La<sub>3</sub>Ag<sub>4</sub>Al<sub>2</sub> in C2/m
functional: r²SCAN
enthalpy of formation: -0.35 eV per atom

Cs<sub>8</sub>I<sub>3</sub>Br<sub>5</sub> in R-3m
functional: r2SCAN+rVV10
enthalpy of formation: -1.92 eV per atom

Nd<sub>3</sub>Cu<sub>4</sub>Sn<sub>4</sub> in Immm
functional: r²SCAN
enthalpy of formation: -0.58 eV per atom

Na<sub>2</sub>UO<sub>2</sub>(P<sub>2</sub>O<sub>7</sub>) in Pna2<sub>1</sub>
functional: r²SCAN
enthalpy of formation: -2.71 eV per atom

SrCa<sub>2</sub>Y in P4/mmm
functional: r²SCAN
enthalpy of formation: 0.10 eV per atom

CaPd<sub>4</sub>Ag in F-43m
functional: r²SCAN
enthalpy of formation: -0.39 eV per atom

Th<sub>2</sub>Os<sub>2</sub>Si<sub>2</sub>C in C2/m
functional: r²SCAN
enthalpy of formation: -0.72 eV per atom

Ti<sub>5</sub>B<sub>2</sub>As in I4/mcm
functional: r²SCAN
enthalpy of formation: -0.78 eV per atom

LaAlSe2 in Pm
functional: r²SCAN
enthalpy of formation: -1.57 eV per atom

C<sub>28</sub>H<sub>22</sub>Cl<sub>2</sub>CuN<sub>6</sub>O<sub>2</sub>S<sub>2</sub> in P-1
functional: r2SCAN+rVV10
enthalpy of formation: -0.10 eV per atom

Cr<sub>5</sub>N<sub>6</sub> in P6<sub>3</sub>/mcm
functional: r²SCAN
enthalpy of formation: -0.57 eV per atom

VRuRhIr in Pmmm
functional: r²SCAN
enthalpy of formation: -0.38 eV per atom